crystal; space group; case; functional; remark; result
Mo4Cu3Pt; Fmm2; -; PBEsol; -; mean atomic volume 13.8 Å^3/atom
B3As2Sb; Imm2; -; DD-r2SCANH; -; calculated bandgap energy 1.47 eV
SnS2; R-3m; -1.6% (0001) biaxial strain; HSE06+D3(BJ); -; mean atomic volume 21.3 Å^3/atom
CaMgSe2; P4/mmm; -; MACE-MPA-0 (machine-learned potential); -; bulk modulus B0 53 GPa
SrCaMo2O8; I-4; -; PBEsol+U; doubtful; CBM effective mass 2.87 mₑ
Ga4B2PSb5; P3m1; -; HSE06; -; mean atomic volume 23.6 Å^3/atom
Mg3CdZn4Se8; P3m1; -; PBEsol; -; lowest zone-centre optic mode frequency (negative when imaginary) 20.82 cm-1
Ag2AlInSeS3; P1; -; HSE06; -; "maximum zone-centre vibrational frequency of the computational cell 426.2 cm-1; Ag2In2SeS3–Ag2Al2SeS3 mixing energy (C2 endmembers as reference) 0.679 meV per atom"